DFT results

Q: What does HISS + one-dimensional multiphonon theory with HSE06 coupling give for a defect pair of hydrogen at an interstitial site and a vacancy on the oxygen sublattice (H(i)–V(O)) in monoclinic HfO2 (P2_1/c) (3-coordinate O site, mean O–Hf bond length 2.08 Å, spin-only moments 1 μB (charge 0) and 0 μB (charge -1), charge -1 in a higher-lying local minimum) (remark: one charge is never the lowest (negative U); one vibration describes it poorly; other routes probably dominate; such values missed their lab check badly, and real capture can be far faster)?
A: The direct multiphonon capture cross-section at 300 K (electron capture at charge 0) is 5.8e-18 cm².